r2SCAN-D4//PBE0-D3(BJ) predicts that the gas-phase reaction Hf(NEt2)(OMe)3 → HfH(OMe)3 + EtN=CHMe (remark: not checked against measurements) has a reaction enthalpy at 298 K of 166.6 kJ/mol.

PW6B95-D3(BJ)//ωB97X-D3(BJ) gives the gas-phase ligand exchange Rh(CH2CHCH2)3 + Al(C2H5)3 → Rh(CH2CHCH2)2(C2H5) + Al(CH2CHCH2)(C2H5)2 (remark: not checked against measurements) a reaction enthalpy at 298 K of 34.9 kJ/mol.

r2SCAN-D4//PBE0-D3(BJ) gives the gas-phase reaction TaCl4(OiPr) → TaCl4(OH) + propene (remark: not checked against measurements) a reaction enthalpy at 298 K of 92.1 kJ/mol.

ωB97M-V//PBE0-D3(BJ) predicts that the gas-phase reaction Si(nPr)Cl3 + HF → SiFCl3 + C3H8 has a reaction enthalpy at 298 K of -117.0 kJ/mol, a Gibbs energy of reaction at 298 K and 1 bar of -121 kJ/mol, a Gibbs energy of reaction at 500 K and 1 bar of -126 kJ/mol and a Gibbs energy of reaction at 700 K and 1 bar of -130 kJ/mol.

PBE0-D3(BJ) gives the gas-phase reaction HfCl3(OEt) → HfHCl3 + MeCHO (remark: not checked against measurements) a reaction enthalpy at 298 K of 270.6 kJ/mol and a reaction entropy at 298 K and 1 bar of 161 J/(mol K).

r2SCAN-D4//ωB97X-D3(BJ) predicts that the gas-phase conversion of RhCl(PF3)2 to Rh(CH3O)(PF3)2 via protonolysis by CH3OH with release of HCl (remark: the same calculation in ωB97M-V missed its lab check on transition metals' reaction enthalpies) has a reaction enthalpy at 298 K of 51.9 kJ/mol.

RPBE//PBE0-D3(BJ) predicts that the gas-phase reaction Hf(CH3O)(MeCp)2(CH3) → Hf(MeCp)2(CH3) + CH3O (remark: not checked against measurements) has a reaction enthalpy at 298 K of 375.0 kJ/mol.

PBE0-D3(BJ)//ωB97X-D3(BJ) predicts that the gas-phase oxidative addition Pt(CH3)2(cod) + Si2H6 → Pt(SiH3)2(CH3)2(cod) (cod: 1,5-cyclooctadiene) (remark: the same calculation in ωB97M-V missed its lab check on transition metals' reaction enthalpies) has a reaction enthalpy at 298 K of -36.4 kJ/mol.